Computed values

Formula; Space group; Method; Result
K₃LiMo₂O₈; P3̄m1; r²SCAN; volume 15.9 Å³ per atom
EuTl₂; P6₃/mmc; r²SCAN; "log moment slope with log volume 0.01; hydrostatic bulk modulus 35.4 GPa"
PaNi₂H₆; P6/mmm; r²SCAN; "site moments (Pa) 0.79 μB; site moments (Ni) 0.11 μB"
RuAs₃O₉; P1̄; HSE; theoretical band gap 2.48 eV
Gd₄O₄(BO₃)Cl; P2₁/c; r²SCAN; "energy above hull 0.0 meV/atom; cohesive energy 6.85 eV/atom; density 6.88 g/cm³"
L12 TiPd₃; -; r²SCAN; "colour CIELAB (L*) 86; colour CIELAB (a*) -1; colour CIELAB (b*) 10; colour CIELAB (C*) 10"
Ba(BrO₃)₂; C2/c; HSE; theoretical band gap 6.00 eV
LaRh₅Sn₂; Immm; r²SCAN; "nearest neighbours (Rh–Sn) 2.57 Å; nearest neighbours (La–Rh) 3.20 Å"